outward diffusion of N at the Ni/Si-terminated NiSi(010) surface, axes b < a < c, the most weakly bound atom of an adsorbed layer of 5.2 N atoms/nm² (3 per cell), with the others left on the surface, from its most stable site up to 2.15 Å deep to that on the surface by BEEF-vdW on rescaled rev-vdW-DF2 geometries (remark: not checked against measurements) → ZPE-uncorrected overall barrier 0.18 eV
amorphous HfO2 on an amorphous SiO2 substrate, interstitial O (charge 0; 3.4 Å into the amorphous HfO2 from the interface; nearest its centre are O at 0.0 Å, O at 1.4 Å and Hf at 2.2 Å) in a stack by PBEsol on HSE06 geometries (remark: atoms' shifts narrowly missed their lab check; one small model of the interface) → O 1s ΔBE due to the defect (initial state, single atom, r = 1.4 Å from the defect centre) 2.81 eV, Hf 4f ΔBE due to the defect (initial state, single atom, r = 2.2 Å from the defect centre) 0.30 eV, Hf 4f ΔBE due to the defect (initial state, single atom, r = 2.3 Å from the defect centre) -0.03 eV, Hf 4f ΔBE due to the defect (initial state, single atom, r = 2.4 Å from the defect centre) -0.03 eV, O 1s ΔBE due to the defect (initial state, single atom, r = 2.5 Å from the defect centre) -0.02 eV, defect-induced O 1s core-level binding energy shift (initial-state approximation, mean of 2 atoms at 2.6 Å from the defect centre, lower-valued of 2 groups there) -0.11 eV
aqueous Sn-O scission with OH⁻ as the etching species (Sn(OH)-OSnOH cluster for SnO), 1 M etchant, +3 explicit H2O, hydrolytic cleavage by ωB97M-V/SMD//B3LYP-D4 (remark: this method missed its lab check; includes the metal's uptake of water; the metal may hold too few waters; forms with a further bridge, which can be much lower, were left out) → relative electronic energy of the pre-reactive complex (separated reactants set to zero) -181.0 kJ/mol, product complex (PC) electronic energy relative to infinitely separated reactants -161.3 kJ/mol
monoclinic ZrO2 (P21/c), Si on Zr's site next to Sr on Zr's site, charge -1, spin 1/2, about C1 symmetry, nucleus: Zr with 7 O at 2.08 to 2.27 Å, 2.27 Å from the atom with the most spin by PBEsol on HSE06 geometries (remark: this charge is never the stable one) → e²qQ/h (⁹¹Zr) -36.0 MHz, local spin population from Voronoi analysis -0.012 electrons
single Os atom adsorbed on monolayer WSe2 by HSE06//r2SCAN+rVV10 (remark: the same calculation in r2SCAN+rVV10 missed its lab check on barriers; the adatom is metastable, as it's lower once it enters or rearranges the surface; assumes that the spin changes freely along the path) → lowest hopping diffusion barrier 0.922 eV
aqueous oxidation of the Si-Si bond of Si(OH)3-SiH2CH3 (a cluster model of carbon-doped silicon) by HO2⁻, 3 additional explicit water molecules, 1 M etchant, stepwise oxidation by ωB97M-V/SMD//B3LYP-D4 (remark: this method missed its lab check) → gas-phase electronic contribution to the activation free energy at 25 °C 37.9 kJ/mol, implicit solvation contribution to the free energy barrier at 25 °C 1.7 kJ/mol, ZPE contribution to ΔG‡ at 25 °C -2.4 kJ/mol, thermal contribution to the activation enthalpy (excluding zero-point energy) at 25 °C -1.5 kJ/mol, −TΔ‡S (25 °C) 4.8 kJ/mol
Ga3AlP4 (P-43m), Er on Al's site, an ordered alloy by r2SCAN → Q_Bader(Er), q = 0 1.74 e
amorphous oxide with a metal composition of In:Ga:Zn = 1:1:2, O atom (neighbours Zn at 1.89 Å (which has 4 O), Zn at 1.91 Å (4 O), In at 2.13 Å (6 O)), no defects, quench #8, broadening = 1 eV, energy calibrated to expt. ZnO peak by LAK with a full core hole on r2SCAN geometries (remark: not checked against measurements; a learned potential made the glass) → O K-edge absorption intensity at the top of peak 1 of 2 (as a cross section) 0.98 Mb, cross section at the 2nd of 2 maxima in the O K-edge NEXAFS 0.98 Mb
wurtzite gallium mononitride (P6_3mc), calcium–lithium complex (Ca_{Ga}–Li_{i}), energetically preferred configuration in each charge state by HSE06 (remark: not checked against measurements) → relaxation volume ΔV_rel of the 0 charge state 15.7 Å3, slope of the defect formation energy versus biaxial strain in the (001) plane (tensile positive) for charge state 0 -340 meV/%, strain sensitivity of the defect formation energy under [100] uniaxial tensile stress, signed minimum over orientations (q = 0) -119 meV/%, strain derivative of the defect formation energy for uniaxial stress along [100] (tensile strain positive), charge state 0, maximum over defect orientations -109 meV/%
ZnInGaO4 (R3m), interstitial Li, ordered model, charge +1, no free-carrier scattering, 1e20 defects/cm³ by HSE06 (partly with r2SCAN force constants) + T-matrix and Boltzmann transport (remark: the same calculation in r2SCAN missed its lab check on dopants that give free carriers; the defect's scattering is probably a little low; the real, disordered material conducts heat much less well) → mean inverse phonon lifetime at 0.5 THz from defect-induced force-constant changes alone 0.013 ns⁻¹, mean inverse phonon lifetime at 1 THz from defect-induced force-constant changes alone 0.21 ns⁻¹, mean inverse phonon lifetime at 1.5 THz from defect-induced force-constant changes alone 1.4 ns⁻¹
Si–O bond cleavage in Si(OH)2F-OSi(OH)3 (a cluster model of SiO2) by HF in aqueous solution, no additional explicit waters, 1 M etchant, associative pathway by ωB97M-V/SMD//B3LYP-D4 (remark: this method missed its lab check; the change with temperature is unreliable) → Δ‡G at 80 °C (greatest increase from the reactants or any preceding local minimum) 102.4 kJ/mol, per-bond log10 TST rate (rate in s⁻¹) for 1 M etchant at T = 80 °C -2.3
Ni3Si (trinickel silicide) (Pm-3m), vacancy-mediated zinc diffusion, substitutional on the Ni site, paired with V_Ni by RPBE on r2SCAN geometries (remark: not checked against measurements) → vacancy–solute binding energy, positive for attraction 0.15 eV
4H-carborundum, fluorine–silicon complex (F_{C}–Si_{C}), 4H polytype, charge 0, spin 1/2, on the quasi-cubic site of C and the quasi-cubic site of C, about C1 symmetry, nucleus: C with 4 Si at 1.86 to 1.91 Å, 1.86 Å from the atom with the most spin by r2SCAN on HSE06 geometries → local spin population from Voronoi analysis 0.060 electrons
monoclinic (P21/c) Hf0.5Zr0.5O2 where Sc occupies 6.25% of the cation sites and Cl occupies 3.12% of the anion sites, zero stress, one Hf15Zr15Sc2O62Cl2 special quasirandom structure (SQS) by r2SCAN+rVV10 (remark: not checked against measurements) → B_VRH 176 GPa, arithmetic mean of the Voigt and Reuss shear moduli 98 GPa
uncovered (0001) face of ruthenium, band of the symmetric C-H stretch of CH3 bonded to C (one mode per cell) at the reacting site after the step AlMe2(OiPr) → AlMe(OiPr)* + Me*, cell area 1.0 nm² by PBEsol (remark: the product may have lower forms) → average length of the bonds undergoing the stretching vibration 1.103 Å
zinc-blende gallium monoarsenide, iridium substitutional on gallium (Ir_{Ga}), total magnetic moment 2 μB for q = 0 and 3 μB for q = -1 by DD-r2SCAN (remark: the spin is unsure) → ΔQ (0/-1) 2.24 amu^½ Å, largest atom displacement on changing charge state, 0/-1 0.09 Å
rearranged form of amorphous Al2O3 with F, one impact of a neutral 50 eV Ar atom, incident along the normal, aimed at a point 0.1 Å from the middle of the widest gap between the top atoms, on a line that passes 0.39 Å from Al 1.4 Å below the top and 1.55 Å from O 0.9 Å below the top, slab at 0 K, depths below the host's highest atom, negative above it by r2SCAN molecular dynamics (remark: one trajectory, not a mean; a learned potential made the glass) → kinetic energy of the projectile at t = 0.8 fs 50.03 eV, kinetic energy of the projectile at t = 5 fs 50.01 eV, kinetic energy of the projectile at t = 9.2 fs 49.56 eV, kinetic energy of the projectile at t = 13.4 fs 46.36 eV, kinetic energy of the projectile at t = 18.6 fs 20.62 eV, kinetic energy of the projectile at t = 19.6 fs 13.95 eV
reaction Ir(CH2CHCHCH2)(Cp)* → Ir(CH2CHCHCH2)* + (Cp)* on Ir(111) precovered with 1.9 (Cp) per nm², surface cell area 1.61 nm² by r2SCAN+rVV10//rev-vdW-DF2 (remark: the same calculation in rev-vdW-DF2 missed its lab check on clean surfaces' barriers; the layer has a lower arrangement that the search missed; DFT didn't follow the whole path) → activation barrier relative to the adsorbed reactant 1.09 eV
V_O defect in the vicinity of the interface between Al2O3 and the In-terminated (001) surface of InAs, 4.5 Å into the amorphous Al2O3 from interface 2, the lower cation-terminated (001) face of InAs against Al2O3, at a site bonded to 3 Al by HSE06 (remark: one site in one model; includes a wider rearrangement of the stack; a nearby site is lower; a lower state of another sort isn't counted; a lower structure may be missing; this method missed its lab check) → effective U for charge state +1 -2.44 eV
Ga-doped MgZnO2 (Pmc2₁), 6.25% Ga_Mg, 1.3×10²¹ cm⁻³, long-range-ordered alloy, regularly spaced neutral dopants, constrained to the pristine r2SCAN cell, no SO coupling by LAK on r2SCAN geometries (remark: the same calculation in HSE06 missed its lab check) → optical mass for E ∥ a in the rigid-band model of the undoped crystal at matched electron density 0.496 m0, b-axis optical effective mass of the pure host with the Fermi level rigidly shifted to give the same electron density 0.514 m0, Drude effective mass in the c direction of the dopant-free host with the same number of electrons in rigid bands 0.505 m0
amorphous oxide with a metal composition of In:Ga:Zn = 4:1:1, O atom (bonded to 2 In and 1 Ga; 3.45 Å from the defect) at interstitial H (charge -1; as H on metal; nearest metals Ga at 1.6 Å, In at 2.8 Å, In at 3.1 Å, In at 3.3 Å and Ga at 3.3 Å) by LAK on r2SCAN geometries (remark: such values missed their lab check; a learned potential made the glass; usually not the lowest form at this charge) → ¹⁷O quadrupolar coupling constant C_Q 4.97 MHz
rutile germanium(IV) oxide (P4_2/mnm), platinum substitutional on germanium (Pt_{Ge}), dopant-favourable growth limit, (Δμ_Pt, Δμ_Ge) = (0, -3.25) eV with respect to the elements by r2SCAN with HSE06 band edges (remark: not checked against measurements) → formation energy E_f of the defect with charge +1 for a Fermi level at the top of the valence band -0.42 eV, formation energy E_f of the defect with charge 0 for a Fermi level at the top of the valence band 0.55 eV, defect formation energy at mid-gap 0.55 eV
Ti(CH3NCH2)(N(CH3)2)Cl2 adsorbate on Si–Ti-terminated Ti5Si3(0001) by rev-vdW-DF2 (remark: this method missed its lab check; the program warned about an electronic state; some starts fell apart, so it may be short-lived) → formation energy with Ti(s), CH4(g), NH3(g), HCl(g) and H2(g) as reference species -3.24 eV
Nb_6 cluster adsorbed on bare tetragonal W2N(001) adopting the β-Mo2N structure, lowest-energy geometry found, no chemical reaction with the support by PBEsol (remark: the same calculation in r2SCAN+rVV10 missed its lab check; a larger cell may hold a lower, longer shape; rests on an intact structure that is metastable against reacting with the surface; the program warned about an electronic state; the surface is metastable, as it has a lower form) → energy released per atom on forming the adsorbed cluster from free gas-phase atoms (positive if exothermic) 7.16 eV